First-principles data

* bond-switch-generated a-SiO₂ of normal density, one H2 molecule, diffusion bottleneck of a single cell, in an Si7O7 ring, centered 2.39 Å from the closest atom of the guest-free glass, closest contact d(H–O) = 2.39 Å: r²SCAN on r²SCAN+rVV10 geometries (remark: the same calculation in r2SCAN+rVV10 missed its lab check on average over such films; the glass is a bond-switching model) permeation barrier (highest point on the lowest-barrier path through the glass, relative to the free gas) 0.25 eV, bottleneck energy of the easiest diffusion path through the glass, relative to the most stable site 0.31 eV
* carbon-bridged OSG (SiCOH) with bridging CH₂:O = 1:3 (model Si₃₂C₁₆O₄₈H₃₂), one Kr atom, at the bottleneck in one glass model, encircled by 8 Si, 3 C and 5 O atoms, centred 1.83 Å from the closest atom of the undistorted host, tightest contact 2.37 Å from guest Kr to host H: r²SCAN on r²SCAN+rVV10 geometries (remark: not checked against measurements; the glass is a bond-switching model) permeation barrier (highest point on the lowest-barrier path through the glass, relative to the free gas) 1.15 eV, bottleneck energy of the easiest diffusion path through the glass, relative to the most stable site 1.22 eV
* Si₂₇C₁₈O₄₅H₅₄ model of porous organosilicate glass (SiCOH) with two methyls for every three silicon atoms, one Ne atom: PBE0-D3(BJ) on r²SCAN+rVV10 geometries (remark: not checked against measurements; the glass is a bond-switching model; in some cells what the saddle joins is unconfirmed, or a lower path may be missing, or the top is approximate, as no saddle converged) overall permeation barrier along the optimal minimum-energy path (MEP) through the glass, referenced to the isolated gas species (5-cell median) -0.04 eV, overall diffusion barrier along the optimal minimum-energy path (MEP) through the glass, referenced to the lowest-energy site (5-cell median) 0.02 eV
* hydrogenated amorphous silicon nitride (a-SiN:H, 20 at.% H, Si₄₄N₆₂H₂₆ supercell), one Kr atom, one cell's bottleneck, 9 Si/9 N ring, center 1.71 Å from nearest undisplaced glass atom, min. contact Kr–H 2.30 Å: r²SCAN+rVV10 (remark: not checked against measurements; the glass is a bond-switching model) permeation barrier (highest point on the lowest-barrier path through the glass, relative to the free gas) 2.18 eV, bottleneck energy of the easiest diffusion path through the glass, relative to the most stable site 2.57 eV, zero-point vibrational energy correction to the permeation barrier height 0.02 eV
* phosphorus-doped oxide (PSG) with 1 P per 8 Si (Si₃₂P₄O₇₄ cell), one H2 molecule, at the bottleneck of one simulation cell, within a ring of 7 Si, 1 P and 8 O, centered 2.16 Å from the nearest atom of the unperturbed glass, shortest contact H···O 2.18 Å: r²SCAN+rVV10 (remark: not checked against measurements; the glass is a bond-switching model) permeation barrier (highest point on the lowest-barrier path through the glass, relative to the free gas) 0.35 eV, bottleneck energy of the easiest diffusion path through the glass, relative to the most stable site 0.48 eV, zero-point vibrational energy correction to the permeation barrier height 0.12 eV
* hydrogenated amorphous silicon carbonitride (SiCN:H) with 39% H (modelled as Si36N22C28H54), one NO molecule, at one cell's bottleneck, in a ring of 12 Si, 5 C and 7 N atoms, centred 1.37 Å from the nearest atom of the undisturbed glass, closest contact O to H 2.02 Å: rev-vdW-DF2 on r²SCAN+rVV10 geometries (remark: not checked against measurements; the glass is a bond-switching model; the search can miss sites where the gas takes an electron or reacts; the top is approximate, as no saddle converged) permeation barrier (highest point on the lowest-barrier path through the glass, relative to the free gas) 1.08 eV, bottleneck energy of the easiest diffusion path through the glass, relative to the most stable site 1.51 eV
* amorphous carbon-doped silicon oxide (SiCOH) with a methyl/Si molar ratio of one third (represented by Si₃₀C₁₀O₅₅H₃₀), one CH4 molecule, one amorphous cell, at the diffusion path's bottleneck, nearest atom 1.53 Å from its center in the gas-free matrix, minimum penetrant–matrix distance H–H 2.12 Å: r²SCAN on r²SCAN+rVV10 geometries (remark: not checked against measurements; the glass is a bond-switching model; a lower path may be missing) permeation barrier (highest point on the lowest-barrier path through the glass, relative to the free gas) 0.92 eV, bottleneck energy of the easiest diffusion path through the glass, relative to the most stable site 0.99 eV
* H-free amorphous silicon oxycarbide with 9 at.% C (Si₄₂C₁₀O₆₄ model), one Xe atom, at the bottleneck of one simulation cell, within a ring of 6 Si, 1 C and 5 O, centered 1.78 Å from the nearest atom of the unperturbed glass, shortest contact Xe···O 2.57 Å: r²SCAN on r²SCAN+rVV10 geometries (remark: not checked against measurements; the glass is a bond-switching model) permeation barrier (highest point on the lowest-barrier path through the glass, relative to the free gas) 6.25 eV, bottleneck energy of the easiest diffusion path through the glass, relative to the most stable site 6.31 eV
* hydrogenated amorphous silicon, with 10% H (modelled as H12Si108), one Ne atom, at one cell's bottleneck, in a ring of 8 Si atoms, centred 1.15 Å from the nearest atom of the undisturbed glass, closest contact Ne to H 2.02 Å: PBE0-D3(BJ) on r²SCAN+rVV10 geometries (remark: not checked against measurements; a learned potential made the glass; the top is approximate, as no saddle converged) permeation barrier (highest point on the lowest-barrier path through the glass, relative to the free gas) 2.25 eV, bottleneck energy of the easiest diffusion path through the glass, relative to the most stable site 2.33 eV